Simulation summary

Task: estimate the SevenNet-l3i5 (machine-learned potential) result for MoRu2Co [Pmm2].
Answer: bulk modulus 267 GPa

Q: What does EAM (force field) give for Pd5Pt [P-62m]?
A: The bulk modulus is 192 GPa.